Relaxed structures from a DFT study of an O vacancy near the interface of nitrided SiO2 on 4H-SiC(11-20)

They can include metastable forms and reference structures, such as a clean host or a free molecule. Learned potentials proposed many of the starting structures, and made any amorphous part.

A periodic cell (C68H4N12O59Si107, charge +2), relaxed in r2SCAN:
250
Lattice="10.6618 0 0 0 10.0772 0 0.2082 1.0451 27.3764" pbc="T T T"
Si 2.628 0.16 0.6
C 2.724 2.121 0.556
Si 0.945 2.873 0.643
Si 8.012 0.389 0.742
Si 9.945 5.38 0.716
Si 6.189 7.811 0.715
C 6.3 9.682 0.699
Si 6.279 2.846 0.79
N 0.87 4.637 0.848
Si 4.589 5.277 0.774
Si 0.926 7.833 0.782
N 0.998 9.597 0.845
N 7.864 2.141 0.904
N 6.216 4.6 0.892
N 4.616 7.031 0.895
N 10.001 7.131 0.902
C 0.043 2.122 2.135
C 8.931 4.66 2.137
C 7.2 7.167 2.148
C 3.616 9.653 2.12
Si 0.073 0.234 2.173
Si 5.373 0.259 2.2
C 5.349 2.142 2.243
Si 3.584 2.74 2.203
Si 8.915 2.77 2.181
C 3.581 4.635 2.212
Si 1.818 5.267 2.202
Si 7.162 5.28 2.201
C 1.871 7.147 2.219
Si 3.641 7.746 2.204
Si 8.973 7.796 2.187
C 8.96 9.695 2.162
Si 2.717 0.216 3.707
Si 8.065 0.246 3.737
C 2.694 2.114 3.724
Si 0.919 2.75 3.722
C 0.934 4.642 3.745
Si 9.821 5.28 3.733
C 9.827 7.181 3.75
Si 6.294 7.796 3.73
C 0.937 9.683 3.737
C 6.283 9.688 3.726
C 8.062 2.147 3.75
Si 6.271 2.765 3.763
C 6.282 4.658 3.757
Si 4.493 5.272 3.757
C 4.514 7.172 3.759
Si 0.954 7.791 3.754
Si 0.058 0.239 5.277
Si 5.391 0.239 5.268
C 0.049 2.133 5.273
C 5.38 2.134 5.288
Si 3.6 2.751 5.271
Si 8.938 2.761 5.287
C 3.602 4.64 5.285
C 8.937 4.65 5.275
Si 1.826 5.273 5.279
Si 7.163 5.283 5.286
C 1.84 7.169 5.284
C 7.173 7.177 5.272
Si 3.617 7.796 5.282
Si 8.946 7.8 5.282
C 3.612 9.685 5.259
C 8.943 9.688 5.277
C 2.715 2.135 6.817
C 8.046 2.139 6.827
Si 0.94 2.759 6.809
Si 6.27 2.763 6.819
C 0.94 4.647 6.819
C 6.273 4.651 6.824
Si 4.496 5.279 6.816
Si 9.83 5.283 6.811
C 4.503 7.174 6.82
C 9.835 7.176 6.818
Si 0.948 7.799 6.812
Si 6.278 7.801 6.804
C 0.946 9.687 6.821
C 6.275 9.689 6.81
Si 2.72 10.319 6.804
Si 8.052 10.322 6.812
Si 1.831 5.282 8.346
C 1.839 7.176 8.346
C 7.171 7.179 8.342
Si 3.613 7.803 8.346
Si 8.945 7.802 8.344
Si 5.386 10.324 8.34
C 5.38 2.141 8.356
C 10.713 2.137 8.354
Si 3.605 2.763 8.354
Si 8.937 2.763 8.358
C 3.606 4.651 8.356
C 8.938 4.651 8.355
Si 7.165 5.286 8.35
C 3.609 9.692 8.351
C 8.943 9.691 8.354
Si 10.718 10.322 8.356
C 2.712 2.141 9.909
C 8.043 2.142 9.907
Si 0.934 2.76 9.887
Si 6.267 2.769 9.883
C 0.939 4.649 9.889
C 6.274 4.657 9.895
Si 4.5 5.286 9.88
Si 9.826 5.282 9.885
C 4.512 7.182 9.887
C 9.84 7.177 9.881
Si 0.955 7.801 9.872
Si 6.287 7.806 9.869
C 0.947 9.69 9.911
C 6.278 9.694 9.879
Si 2.722 10.323 9.889
Si 8.054 10.326 9.885
C 10.707 2.138 11.433
C 5.384 2.155 11.427
Si 3.596 2.773 11.442
Si 8.923 2.756 11.447
C 8.926 4.649 11.441
C 3.621 4.662 11.428
Si 1.837 5.276 11.407
Si 7.154 5.293 11.421
C 1.851 7.183 11.402
C 7.18 7.19 11.408
Si 3.63 7.808 11.411
Si 8.965 7.809 11.404
C 3.611 9.704 11.443
C 8.938 9.7 11.435
Si 5.398 10.332 11.4
Si 10.714 10.319 11.447
Si 9.852 5.296 12.935
C 9.888 7.183 12.946
Si 0.991 7.799 12.943
C 8.022 2.139 13.039
C 2.671 2.154 13.044
Si 0.895 2.736 12.989
Si 6.254 2.774 12.974
C 0.936 4.637 12.964
C 6.27 4.666 13.018
Si 4.487 5.294 12.973
C 4.56 7.177 12.976
Si 6.325 7.805 12.953
C 6.295 9.702 12.961
Si 2.697 10.347 12.973
Si 8.07 10.314 12.992
C 0.946 9.687 13.055
N 2.01 7.116 14.225
N 10.58 2.027 14.313
N 5.235 2.138 14.279
N 3.505 4.639 14.317
N 7.323 7.152 14.274
Si 1.89 5.376 14.381
Si 7.259 5.395 14.436
Si 3.58 7.827 14.388
Si 8.939 7.838 14.409
N 9.004 9.602 14.352
Si 5.323 10.453 14.351
Si 8.998 2.78 14.521
Si 3.651 2.885 14.461
C 9.012 4.686 14.544
C 3.631 9.684 14.458
Si 10.596 10.356 14.508
H 3.097 10.035 15.351
O 0.94 5.178 15.727
O 9.654 7.148 15.736
O 6.211 10.019 15.651
H 8.426 2.292 15.803
O 6.516 4.936 15.819
O 4.237 7.283 15.806
Si 10.005 5.545 15.871
O 3.178 2.571 16.03
O 0.467 9.965 16.045
O 4.2 4.757 17.176
Si 5.808 5.043 17.224
Si 6.301 10.042 17.207
Si 4.599 7.435 17.32
Si 3.35 3.394 17.418
O 9.607 5.173 17.428
Si 0.552 10.119 17.641
O 4.871 9.152 17.675
O 7.599 9.272 17.702
O 6.318 1.405 17.847
O 5.875 6.589 17.771
O 0.372 1.566 18.113
O 1.93 3.67 18.12
O 2.083 9.73 18.148
O 6.455 4.013 18.279
O 3.373 7.47 18.389
O 10.095 9.267 18.494
O 4.211 2.581 18.552
Si 3.414 9.068 18.692
Si 5.814 2.616 18.776
Si 0.991 2.723 19.037
Si 9.943 5.082 18.969
Si 8.551 9.364 19.009
O 0.559 6.108 19.434
O 10.391 3.635 19.498
O 8.005 8.107 19.868
O 8.279 10.675 19.924
O 8.77 5.585 19.989
O 3.969 9.463 20.099
O 1.837 2.164 20.288
O 6.305 2.376 20.273
Si 8.411 6.933 20.852
Si 7.236 1.259 20.993
Si 0.384 6.425 20.969
O 9.917 7.425 21.412
O 6.187 10.186 21.483
Si 4.599 9.862 21.557
Si 2.338 1.852 21.79
O 3.774 1.115 21.901
O 8.096 1.996 22.138
O 1.084 5.609 22.093
O 7.423 6.644 22.05
O 1.192 0.925 22.465
O 4.304 8.603 22.511
O 2.558 3.198 22.662
O 9.706 4.108 22.737
O 7.009 4.237 22.935
Si 8.316 3.285 23.106
Si 6.805 5.8 23.332
Si 10.837 5.068 23.413
O 5.269 6.311 23.54
Si 4.922 7.891 23.847
O 6.38 8.532 24.036
O 10.186 6.352 24.07
Si 1.006 10.797 24.073
Si 2.344 3.334 24.272
O 1.224 4.487 24.445
O 10.105 10.749 24.393
O 1.864 9.522 24.516
O 8.554 2.801 24.624
O 7.675 5.992 24.679
O 1.673 1.985 24.829
O 8.863 8.274 25.027
O 7.538 10.536 24.98
O 3.665 3.683 25.088
O 3.98 8.219 25.114
Si 8.878 1.325 25.215
Si 9.06 6.683 25.185
Si 7.404 8.951 25.197
Si 2.82 9.156 25.783
Si 4.068 3.972 26.638
O 9.487 6.122 26.622
O 6.885 8.399 26.607
O 3.371 10.48 26.595
O 9.166 1.272 26.785
O 5.619 3.458 26.831
H 0.401 3.594 26.792
O 4.126 5.604 26.829
O 1.868 8.344 26.798
H 5.969 11.081 27.188

A periodic cell (C68H4N12O59Si107, charge +2), relaxed in r2SCAN:
250
Lattice="10.6618 0 0 0 10.0772 0 0.2082 1.0451 27.3764" pbc="T T T"
Si 2.669 0.182 0.578
C 2.759 2.138 0.555
Si 0.985 2.89 0.622
Si 8.05 0.417 0.698
Si 9.99 5.391 0.655
Si 6.235 7.826 0.692
C 6.335 9.701 0.688
Si 6.298 2.867 0.765
Si 4.618 5.297 0.763
Si 0.965 7.848 0.751
N 7.88 2.163 0.909
N 0.912 4.648 0.857
N 6.24 4.617 0.896
N 4.66 7.049 0.907
N 10.042 7.142 0.895
N 1.041 9.612 0.854
C 0.071 2.137 2.128
C 8.965 4.679 2.114
C 3.645 9.668 2.13
C 8.987 9.709 2.148
Si 0.098 0.252 2.151
Si 5.404 0.277 2.176
C 5.375 2.157 2.239
Si 3.608 2.756 2.188
Si 8.938 2.791 2.163
C 3.612 4.653 2.218
Si 1.847 5.281 2.197
Si 7.192 5.296 2.186
C 1.901 7.164 2.218
C 7.23 7.182 2.153
Si 3.673 7.763 2.191
Si 9.007 7.808 2.163
Si 2.741 0.231 3.693
Si 8.091 0.261 3.713
C 2.716 2.128 3.722
C 8.087 2.161 3.745
Si 0.936 2.764 3.715
C 0.957 4.655 3.749
Si 9.839 5.293 3.715
C 9.85 7.193 3.747
Si 0.979 7.802 3.74
Si 6.321 7.809 3.717
C 0.96 9.694 3.74
C 6.306 9.701 3.724
Si 6.289 2.781 3.754
C 6.309 4.672 3.757
Si 4.513 5.285 3.755
C 4.538 7.185 3.767
Si 0.072 0.252 5.269
Si 5.409 0.253 5.257
C 0.063 2.143 5.272
C 5.396 2.146 5.284
Si 3.608 2.764 5.271
Si 8.945 2.776 5.287
C 3.62 4.652 5.29
C 8.954 4.663 5.271
Si 1.834 5.284 5.285
Si 7.172 5.297 5.288
C 1.854 7.18 5.291
C 7.186 7.189 5.278
Si 3.634 7.808 5.28
Si 8.964 7.812 5.274
C 3.626 9.696 5.267
C 8.956 9.699 5.275
C 2.72 2.144 6.818
C 8.053 2.149 6.826
Si 0.937 2.772 6.821
Si 6.269 2.776 6.825
C 0.947 4.657 6.826
C 6.281 4.662 6.828
Si 4.495 5.291 6.83
Si 9.827 5.294 6.82
C 4.508 7.184 6.835
C 9.839 7.186 6.825
Si 0.958 7.809 6.816
Si 6.288 7.814 6.807
C 0.95 9.696 6.83
C 6.28 9.7 6.814
Si 2.728 10.33 6.806
Si 8.062 10.334 6.809
Si 5.387 10.336 8.348
C 10.709 2.145 8.36
C 5.376 2.15 8.354
Si 3.594 2.774 8.373
Si 8.925 2.774 8.376
C 3.603 4.661 8.365
C 8.936 4.66 8.361
Si 1.818 5.293 8.37
Si 7.153 5.298 8.37
C 1.835 7.185 8.361
C 7.166 7.188 8.354
Si 3.614 7.814 8.367
Si 8.947 7.813 8.356
C 3.605 9.701 8.364
C 8.938 9.7 8.361
Si 10.719 10.331 8.37
C 2.7 2.149 9.914
C 8.032 2.15 9.913
Si 0.914 2.77 9.918
Si 6.248 2.779 9.903
C 0.926 4.656 9.901
C 6.263 4.665 9.903
Si 4.48 5.298 9.913
Si 9.804 5.291 9.915
C 4.498 7.191 9.915
C 9.826 7.184 9.897
Si 0.947 7.81 9.899
Si 6.279 7.818 9.892
C 0.933 9.698 9.928
C 6.265 9.704 9.887
Si 2.715 10.331 9.913
Si 8.048 10.334 9.905
C 10.685 2.143 11.448
C 5.363 2.163 11.427
C 3.598 4.671 11.441
Si 1.807 5.284 11.449
C 1.83 7.187 11.423
C 7.157 7.196 11.426
Si 8.949 7.816 11.439
C 8.92 9.706 11.448
Si 5.385 10.338 11.428
Si 3.569 2.78 11.474
Si 8.897 2.761 11.48
C 8.906 4.654 11.452
Si 7.126 5.302 11.459
Si 3.615 7.814 11.467
C 3.592 9.71 11.463
Si 10.701 10.323 11.488
C 7.998 2.14 13.049
C 2.644 2.159 13.041
Si 0.864 2.735 13.034
Si 6.227 2.784 13.001
C 0.906 4.638 12.985
C 6.24 4.674 13.027
Si 4.455 5.307 13.02
Si 9.812 5.299 12.981
C 4.527 7.188 13.034
C 9.862 7.185 12.967
Si 0.97 7.804 12.988
Si 6.296 7.814 12.997
C 6.27 9.709 12.968
Si 8.05 10.313 13.03
Si 2.678 10.351 13.014
C 0.921 9.692 13.082
N 1.983 7.117 14.242
N 10.547 2.015 14.336
N 5.199 2.147 14.264
N 3.456 4.633 14.314
N 7.302 7.151 14.281
Si 1.849 5.387 14.436
N 8.987 9.594 14.36
Si 5.31 10.457 14.398
Si 3.618 2.88 14.495
Si 7.21 5.395 14.494
Si 3.553 7.837 14.512
Si 8.91 7.832 14.462
C 3.607 9.701 14.484
Si 8.965 2.78 14.563
C 8.967 4.681 14.555
Si 10.582 10.336 14.595
H 3.105 10.059 15.394
O 6.244 10.059 15.631
O 0.881 5.162 15.737
H 8.373 2.274 15.819
O 6.417 4.955 15.82
O 9.623 7.122 15.756
Si 9.943 5.509 15.942
O 4.117 7.331 15.935
O 3.112 2.509 16.001
O 0.442 9.873 16.083
O 4.11 4.667 17.102
Si 6.25 9.975 17.226
Si 5.686 5.053 17.251
Si 3.285 3.317 17.428
O 9.47 5.046 17.406
Si 4.517 7.569 17.494
O 7.608 9.252 17.631
O 4.967 9.113 17.702
Si 0.478 9.907 17.738
O 6.309 1.389 17.789
O 5.76 6.568 17.791
O 1.832 3.562 18.049
O 0.399 1.384 18.128
O 6.358 3.987 18.249
O 1.817 9.255 18.362
O 4.156 2.518 18.538
O 3.297 7.183 18.476
O 9.952 9.117 18.5
Si 5.768 2.562 18.738
Si 0.899 2.636 19
Si 9.863 5.006 18.983
Si 8.429 9.259 19.015
O 0.468 5.996 19.218
O 10.261 3.499 19.405
Si 2.497 8.222 19.446
O 8.662 5.514 19.942
O 7.858 8.018 19.865
O 8.209 10.597 19.907
O 6.252 2.329 20.242
O 3.684 9.009 20.226
O 1.767 2.177 20.271
Si 0.798 6.838 20.584
Si 8.534 6.899 20.796
Si 7.142 1.172 20.947
O 10.035 7.484 21.097
O 6.073 10.064 21.332
Si 4.489 9.68 21.458
O 3.745 1.004 21.705
Si 2.365 1.817 21.708
O 1.092 5.756 21.796
O 8.011 1.914 22.111
O 7.643 6.654 22.116
O 1.216 0.948 22.468
O 2.723 3.127 22.596
O 9.753 4.074 22.555
O 4.3 8.599 22.642
O 7.084 4.224 22.916
Si 8.386 3.249 22.975
Si 0.235 5.156 23.05
Si 6.932 5.792 23.302
O 5.391 6.306 23.552
O 10.201 6.335 23.895
Si 5.008 7.869 23.881
Si 2.36 3.395 24.145
O 1.263 4.56 24.145
O 6.456 8.538 24.071
Si 1.093 10.835 24.066
O 8.683 2.767 24.508
O 2.013 9.596 24.515
O 10.218 10.673 24.475
O 7.738 5.955 24.712
O 1.691 2.074 24.805
O 8.96 8.234 25.045
O 7.639 10.514 25.039
O 3.63 3.76 25.071
Si 9.165 6.632 25.077
Si 8.973 1.331 25.174
O 4.094 8.191 25.202
Si 7.513 8.922 25.195
Si 2.923 9.161 25.768
O 9.628 6.111 26.55
Si 4.077 4.003 26.591
O 6.984 8.393 26.632
O 3.447 10.487 26.628
O 9.229 1.359 26.776
O 5.627 3.482 26.824
H 0.447 3.618 26.769
O 4.138 5.627 26.844
O 1.931 8.376 26.791
H 6.008 11.085 27.167

A periodic cell (C68H4N12O59Si107, charge +2), relaxed in r2SCAN:
250
Lattice="10.6618 0 0 0 10.0772 0 0.2082 1.0451 27.3764" pbc="T T T"
Si 2.628 0.162 0.598
C 2.724 2.123 0.555
Si 0.947 2.876 0.64
Si 8.01 0.388 0.745
Si 9.948 5.38 0.715
Si 6.189 7.809 0.719
C 6.299 9.68 0.7
Si 6.279 2.847 0.788
N 0.872 4.639 0.849
Si 4.59 5.278 0.774
Si 0.923 7.836 0.78
N 0.997 9.6 0.845
N 7.864 2.141 0.904
N 6.217 4.601 0.894
N 4.615 7.032 0.896
N 9.999 7.131 0.901
C 0.043 2.124 2.133
C 8.931 4.662 2.137
C 3.615 9.655 2.12
Si 0.073 0.236 2.172
Si 5.372 0.26 2.199
C 5.349 2.143 2.243
Si 3.585 2.741 2.202
Si 8.915 2.771 2.18
C 3.582 4.637 2.212
Si 1.819 5.27 2.202
Si 7.163 5.281 2.201
C 1.87 7.15 2.218
C 7.2 7.168 2.151
Si 3.64 7.749 2.204
Si 8.973 7.797 2.187
C 8.96 9.696 2.164
Si 2.717 0.218 3.705
Si 8.065 0.248 3.737
C 2.694 2.117 3.723
Si 0.92 2.752 3.72
C 0.935 4.644 3.746
Si 9.822 5.282 3.732
C 9.828 7.183 3.75
Si 6.294 7.799 3.731
C 0.937 9.686 3.736
C 6.283 9.69 3.726
C 8.062 2.15 3.75
Si 6.271 2.767 3.762
C 6.282 4.66 3.758
Si 4.493 5.274 3.757
C 4.514 7.175 3.759
Si 0.954 7.794 3.752
Si 0.058 0.243 5.276
Si 5.391 0.242 5.267
C 0.05 2.136 5.272
C 5.38 2.137 5.288
Si 3.6 2.754 5.269
Si 8.939 2.765 5.286
C 3.603 4.643 5.285
C 8.938 4.653 5.276
Si 1.827 5.276 5.279
Si 7.163 5.286 5.286
C 1.84 7.173 5.284
C 7.173 7.18 5.273
Si 3.618 7.8 5.281
Si 8.947 7.804 5.281
C 3.612 9.688 5.258
C 8.944 9.691 5.277
C 2.716 2.139 6.816
C 8.047 2.143 6.827
Si 0.941 2.763 6.808
Si 6.271 2.767 6.817
C 0.941 4.651 6.82
C 6.274 4.655 6.825
Si 4.497 5.283 6.815
Si 9.831 5.287 6.811
C 4.503 7.178 6.819
C 9.835 7.18 6.818
Si 0.949 7.803 6.811
Si 6.278 7.806 6.804
C 0.946 9.691 6.82
C 6.276 9.693 6.81
Si 2.72 10.323 6.802
Si 8.053 10.327 6.811
Si 1.832 5.287 8.346
Si 7.166 5.291 8.35
C 1.84 7.181 8.346
C 7.172 7.184 8.342
Si 3.614 7.808 8.344
Si 8.946 7.807 8.342
C 3.61 9.697 8.349
Si 5.386 10.33 8.338
C 5.381 2.146 8.355
C 10.714 2.142 8.353
Si 3.606 2.768 8.352
Si 8.938 2.768 8.357
C 3.607 4.656 8.356
C 8.939 4.656 8.357
C 8.944 9.696 8.354
Si 10.719 10.327 8.354
C 2.714 2.146 9.907
C 8.045 2.148 9.907
Si 0.935 2.766 9.886
Si 6.269 2.775 9.88
C 0.941 4.655 9.891
C 6.275 4.663 9.895
Si 4.501 5.292 9.88
Si 9.827 5.288 9.886
C 4.513 7.188 9.885
C 9.841 7.183 9.88
Si 0.956 7.806 9.871
Si 6.287 7.812 9.867
C 0.948 9.695 9.91
C 6.279 9.7 9.877
Si 2.723 10.329 9.886
Si 8.055 10.332 9.883
C 10.709 2.145 11.432
C 5.385 2.162 11.425
Si 3.598 2.779 11.438
Si 8.925 2.763 11.446
C 3.623 4.668 11.428
C 8.928 4.656 11.445
Si 1.839 5.283 11.408
Si 7.155 5.3 11.422
C 1.852 7.189 11.402
C 7.182 7.196 11.407
Si 3.631 7.814 11.408
Si 8.966 7.816 11.401
C 3.612 9.71 11.44
C 8.938 9.708 11.433
Si 5.399 10.339 11.397
Si 10.715 10.326 11.444
Si 9.854 5.305 12.939
C 9.889 7.191 12.945
Si 0.993 7.806 12.944
C 8.025 2.149 13.039
C 2.672 2.16 13.038
Si 0.897 2.743 12.987
Si 6.258 2.782 12.97
C 0.937 4.644 12.969
C 6.271 4.674 13.02
Si 4.487 5.301 12.974
C 4.561 7.184 12.972
Si 6.325 7.812 12.95
C 6.296 9.709 12.958
Si 8.071 10.324 12.987
Si 2.698 10.353 12.969
C 0.947 9.694 13.053
N 2.013 7.122 14.228
N 10.582 2.036 14.313
N 5.24 2.144 14.273
N 3.505 4.644 14.318
N 7.323 7.16 14.273
N 9.002 9.614 14.347
Si 5.324 10.458 14.346
Si 1.89 5.383 14.387
Si 7.261 5.402 14.438
Si 3.584 7.834 14.386
Si 8.936 7.852 14.402
Si 9.001 2.789 14.522
Si 3.656 2.888 14.451
C 3.632 9.691 14.454
Si 10.596 10.364 14.503
C 9.015 4.698 14.555
H 3.1 10.042 15.348
O 6.208 10.021 15.647
O 0.934 5.195 15.738
O 9.653 7.173 15.732
H 8.429 2.3 15.803
O 6.537 4.932 15.827
O 4.257 7.29 15.797
Si 10.003 5.574 15.877
O 3.193 2.559 16.017
O 0.466 9.971 16.036
O 4.224 4.745 17.168
Si 5.827 5.044 17.23
Si 6.301 10.045 17.203
Si 4.617 7.442 17.312
Si 3.384 3.378 17.402
O 9.61 5.262 17.468
Si 0.55 10.105 17.634
O 4.873 9.16 17.679
O 7.584 9.25 17.699
O 6.367 1.415 17.827
O 5.89 6.593 17.764
O 0.377 1.548 18.126
O 1.962 3.645 18.096
O 2.077 9.708 18.129
O 6.473 4.025 18.3
O 3.387 7.456 18.372
O 4.243 2.56 18.53
O 10.085 9.249 18.468
Si 3.401 9.046 18.691
Si 5.843 2.609 18.768
Si 10.164 5.146 18.939
Si 1.035 2.701 19.027
Si 8.548 9.331 18.993
O 0.726 6.197 19.382
O 10.466 3.666 19.46
O 8.013 8.028 19.819
O 8.276 10.613 19.946
O 3.938 9.454 20.099
O 1.876 2.147 20.277
O 6.32 2.345 20.265
O 9.233 5.698 20.283
Si 0.21 6.414 20.895
Si 7.224 1.215 20.999
Si 8.517 7.092 20.988
O 10.015 7.67 21.425
O 6.17 10.14 21.463
Si 4.578 9.837 21.554
Si 2.352 1.852 21.793
O 3.78 1.099 21.916
O 0.935 5.58 22.008
O 7.502 6.686 22.116
O 8.052 1.947 22.166
O 1.188 0.95 22.463
O 4.288 8.581 22.507
O 2.586 3.204 22.65
O 9.72 3.975 22.768
O 7.033 4.253 22.902
Si 8.294 3.244 23.12
Si 10.809 5.029 23.361
Si 6.811 5.797 23.352
O 5.269 6.302 23.511
Si 4.904 7.876 23.844
O 10.088 6.28 24.019
O 6.36 8.516 24.047
Si 0.993 10.829 24.071
Si 2.346 3.364 24.255
O 1.25 4.54 24.395
O 10.089 10.777 24.387
O 1.852 9.556 24.521
O 8.464 2.783 24.654
O 7.618 5.969 24.738
O 1.652 2.027 24.819
O 8.851 8.238 25.013
O 7.53 10.504 24.993
O 3.665 3.692 25.086
O 3.957 8.21 25.105
Si 8.854 1.316 25.224
Si 9.035 6.644 25.186
Si 7.398 8.922 25.202
Si 2.809 9.163 25.777
Si 4.068 3.975 26.636
O 9.502 6.109 26.619
O 6.891 8.379 26.619
O 3.37 10.481 26.594
O 9.163 1.262 26.79
O 5.618 3.46 26.831
H 0.406 3.602 26.785
O 4.127 5.607 26.83
O 1.861 8.349 26.793
H 5.968 11.079 27.188

A periodic cell (C68H4N12O59Si107, charge +1, net moment 1 μB), relaxed in r2SCAN:
250
Lattice="10.6618 0 0 0 10.0772 0 0.2082 1.0451 27.3764" pbc="T T T"
Si 2.633 0.172 0.596
C 2.726 2.133 0.559
Si 0.949 2.884 0.636
Si 8.017 0.399 0.734
Si 9.95 5.389 0.693
Si 6.196 7.818 0.712
C 6.304 9.691 0.701
Si 6.274 2.856 0.782
Si 4.591 5.288 0.775
Si 0.931 7.844 0.774
N 1.004 9.608 0.848
N 7.86 2.151 0.906
N 0.876 4.646 0.85
N 6.216 4.609 0.896
N 4.623 7.041 0.902
N 10.007 7.14 0.901
C 0.044 2.131 2.132
C 8.935 4.67 2.129
C 3.619 9.662 2.123
Si 0.076 0.242 2.17
Si 5.376 0.267 2.198
C 5.351 2.15 2.244
Si 3.586 2.748 2.2
Si 8.915 2.78 2.176
C 3.584 4.645 2.216
Si 1.821 5.276 2.2
Si 7.166 5.288 2.197
C 1.875 7.157 2.218
C 7.205 7.175 2.151
Si 3.646 7.756 2.204
Si 8.979 7.803 2.182
C 8.963 9.703 2.161
Si 2.72 0.223 3.706
Si 8.07 0.253 3.734
C 2.696 2.122 3.725
Si 0.921 2.757 3.72
C 0.937 4.649 3.746
Si 9.824 5.287 3.727
C 9.831 7.188 3.75
Si 6.298 7.803 3.73
C 0.94 9.691 3.738
C 6.287 9.695 3.728
C 8.066 2.155 3.75
Si 6.273 2.772 3.761
C 6.286 4.665 3.758
Si 4.496 5.279 3.758
C 4.518 7.179 3.762
Si 0.958 7.798 3.751
Si 0.062 0.245 5.278
Si 5.395 0.245 5.269
C 0.053 2.139 5.274
C 5.384 2.14 5.289
Si 3.603 2.756 5.271
Si 8.941 2.767 5.286
C 3.606 4.646 5.287
C 8.941 4.656 5.275
Si 1.829 5.278 5.28
Si 7.166 5.289 5.287
C 1.843 7.176 5.285
C 7.177 7.183 5.274
Si 3.621 7.802 5.283
Si 8.951 7.806 5.282
C 3.616 9.691 5.261
C 8.947 9.694 5.278
C 2.719 2.139 6.819
C 8.051 2.144 6.828
Si 0.943 2.764 6.811
Si 6.274 2.767 6.821
C 0.944 4.652 6.821
C 6.277 4.656 6.826
Si 4.5 5.283 6.819
Si 9.833 5.287 6.812
C 4.507 7.179 6.822
C 9.838 7.181 6.819
Si 0.952 7.803 6.814
Si 6.282 7.806 6.807
C 0.95 9.692 6.823
C 6.279 9.694 6.813
Si 2.724 10.323 6.806
Si 8.057 10.327 6.814
Si 1.834 5.285 8.35
C 1.843 7.18 8.348
C 7.175 7.182 8.345
Si 3.618 7.806 8.35
Si 8.95 7.805 8.348
Si 5.39 10.327 8.345
C 5.385 2.144 8.358
C 10.717 2.14 8.356
Si 3.609 2.766 8.358
Si 8.941 2.766 8.362
C 3.61 4.654 8.358
C 8.943 4.654 8.358
Si 7.169 5.289 8.354
C 3.613 9.695 8.354
C 8.947 9.694 8.357
Si 10.723 10.325 8.361
C 2.717 2.143 9.912
C 8.048 2.144 9.91
Si 0.938 2.762 9.893
Si 6.272 2.77 9.888
C 0.944 4.651 9.892
C 6.279 4.659 9.898
Si 4.504 5.288 9.885
Si 9.829 5.283 9.892
C 4.516 7.184 9.889
C 9.844 7.179 9.884
Si 0.959 7.803 9.877
Si 6.291 7.808 9.875
C 0.951 9.692 9.915
C 6.282 9.696 9.883
Si 2.727 10.325 9.895
Si 8.059 10.327 9.892
C 10.712 2.139 11.436
C 5.388 2.155 11.43
Si 3.6 2.773 11.449
C 3.626 4.663 11.43
C 8.932 4.65 11.447
Si 1.84 5.277 11.414
Si 7.159 5.292 11.429
C 1.855 7.184 11.404
C 7.185 7.19 11.411
Si 3.635 7.808 11.417
Si 8.97 7.808 11.413
C 3.616 9.705 11.447
C 8.942 9.701 11.439
Si 5.403 10.332 11.41
Si 8.927 2.757 11.454
Si 10.719 10.319 11.456
C 8.027 2.138 13.043
C 2.676 2.154 13.047
Si 0.899 2.736 12.996
Si 6.259 2.773 12.981
C 0.941 4.636 12.967
C 6.275 4.665 13.021
Si 4.491 5.293 12.98
Si 9.855 5.295 12.951
C 4.565 7.177 12.976
C 9.893 7.182 12.951
Si 0.995 7.799 12.951
Si 6.331 7.803 12.962
C 6.3 9.701 12.969
Si 2.701 10.347 12.982
Si 8.077 10.312 13.002
C 0.95 9.688 13.061
N 2.017 7.114 14.225
N 10.582 2.026 14.314
N 5.24 2.134 14.281
N 3.508 4.637 14.315
N 7.33 7.147 14.276
Si 1.89 5.375 14.392
Si 7.266 5.388 14.449
Si 3.587 7.824 14.395
Si 8.947 7.831 14.425
N 9.009 9.597 14.356
Si 5.33 10.448 14.368
Si 9.002 2.782 14.531
Si 3.656 2.884 14.473
C 3.635 9.681 14.461
Si 10.601 10.355 14.527
C 9.019 4.685 14.556
H 3.104 10.029 15.358
O 0.943 5.174 15.726
O 9.66 7.139 15.743
O 6.209 10.006 15.665
H 8.426 2.283 15.804
O 6.512 4.923 15.817
O 4.251 7.27 15.797
Si 10.006 5.53 15.922
O 3.181 2.566 16.031
O 0.469 9.967 16.055
O 4.204 4.744 17.166
Si 5.812 5.025 17.232
Si 6.285 10.011 17.23
Si 4.599 7.417 17.32
Si 3.342 3.39 17.429
O 9.608 5.135 17.446
O 4.851 9.122 17.672
O 7.581 9.245 17.72
Si 0.539 10.117 17.664
O 5.878 6.573 17.763
O 6.288 1.38 17.852
O 0.382 1.569 18.113
O 1.921 3.671 18.106
O 2.068 9.7 18.156
O 6.452 3.982 18.268
O 3.36 7.425 18.368
O 10.071 9.272 18.488
O 4.2 2.577 18.559
Si 3.378 9.01 18.715
Si 5.803 2.597 18.785
Si 0.969 2.749 19.043
Si 9.944 5.131 19.028
Si 8.534 9.33 19.04
O 0.495 6.17 19.384
O 10.381 3.646 19.505
O 8.668 5.568 19.932
O 7.991 8.092 19.901
O 8.261 10.668 19.919
O 3.991 9.411 20.093
O 1.841 2.167 20.27
O 6.289 2.359 20.281
Si 0.721 6.801 20.884
Si 8.488 6.898 20.859
Si 7.228 1.243 20.999
O 9.945 7.408 21.374
O 6.179 10.172 21.491
Si 4.596 9.835 21.552
Si 2.344 1.858 21.768
O 3.76 1.083 21.87
O 1.046 5.618 21.953
O 7.463 6.634 22.062
O 8.077 1.976 22.151
O 1.184 0.962 22.463
O 4.306 8.594 22.527
O 2.618 3.191 22.64
O 9.68 4.101 22.693
O 6.994 4.222 22.952
Si 8.318 3.287 23.089
Si 0.179 5.119 23.238
Si 6.831 5.798 23.318
O 5.291 6.309 23.551
Si 4.934 7.882 23.851
O 10.181 6.352 24.01
O 6.384 8.539 24.052
Si 1.018 10.831 24.067
Si 2.321 3.381 24.226
O 1.194 4.516 24.327
O 10.124 10.743 24.415
O 1.892 9.564 24.513
O 8.557 2.797 24.615
O 7.68 5.984 24.689
O 1.671 2.029 24.82
O 8.881 8.262 25.039
O 7.555 10.526 25.006
O 3.625 3.731 25.087
Si 9.088 6.663 25.14
O 3.992 8.222 25.125
Si 8.889 1.332 25.208
Si 7.426 8.938 25.198
Si 2.835 9.17 25.771
Si 4.055 3.992 26.624
O 9.52 6.126 26.598
O 6.901 8.398 26.618
O 3.384 10.489 26.604
O 9.176 1.293 26.788
O 5.607 3.473 26.829
H 0.41 3.612 26.782
O 4.12 5.621 26.838
O 1.877 8.364 26.793
H 5.974 11.086 27.187
